DFT results

compound	symmetry	experimental value	functional	static relative permittivity
chalcopyrite cadmium tin phosphide	I-42d, tetragonal	static permittivity = 11.8 (chalcopyrite)	PBE0	12.1